Simulation summary

GGA-PBEsol predicts that a film, in (100) orientation, of NiPt$_{2}$W (about 10 Å thick ({110} on the underlying tetragonal axes), with Co for the outermost Ni) has an electron work function of 5.3 eV.
HSE06+D3(BJ) predicts that bismuth on the tellurium site ($\mathrm{Bi_{Te}}$) in Sn$_{3}$S$_{3}$Se$_{2}$Te [P1, no. 1] (1 in 4) has a calculated largest energy gap near the Fermi level of 0.460 eV and a calculated energy gap between occupied and unoccupied states of 0.000 eV.
HISS predicts that CdMn$_{3}$Ge$_{2}$ [P6/mmm, no. 191] (remark: doubtful) has a cell volume per atom of 20 Å^3/atom.
SOGGA gives Tc$_{2}$NaKCl$_{12}$ [R-3m, no. 166] (remark: doubtful: it includes the strain energy of another functional's geometry) a formation energy of -0.9 eV/atom.